| Crystal | Space group | System | Theory | Total magnetic moment per atom [Bohr magnetons per atom] |
|---|---|---|---|---|
| CoMnRuSn | Pmmm | - | HSEsol | 1.29 |
| MgO$_{3}$V | Cmcm | +1.6% biaxial strain in the (100) plane | mTASK | 0.20 |